DFT results

When NdS2 (space group P21/c) is calculated with r²SCAN, the mean on site force constant (Nd) is 125 N/m and the mean on site force constant (S) is 114 N/m. We ran r2SCAN+rVV10 on ordered Mg0.8Cd0.2Te (space group P3m1) and found that its nearest neighbours (Mg–Te) is 2.78 Å and its nearest neighbours (Cd–Te) is 2.82 Å. We ran r2SCAN+SOC on electron carriers in BiGaTeO6 (space group P312) and found that its highest power factor over relaxation time (300 K) is 5.1 ×10¹⁰ W/(m K² s), its highest power factor over relaxation time (600 K) is 16 ×10¹⁰ W/(m K² s) and its highest power factor over relaxation time (900 K) is 28 ×10¹⁰ W/(m K² s). We ran r²SCAN on Gd2WO6 (space group P212121) and found that its rms displacement along one axis at 0 K (Gd) is 0.032 Å, its rms displacement along one axis at 0 K (W) is 0.027 Å and its rms displacement along one axis at 0 K (O) is 0.057 Å.